DFT results

| crystal | case | method | Co-F distance [Å] | Co-C distance [Å] | C-Co-F angle [degrees] |
|---|---|---|---|---|---|
| gaseous CoF(CO) | name: carbonylfluorocobalt | ωB97X-D3(BJ) | 1.788 | 1.796 | 180 |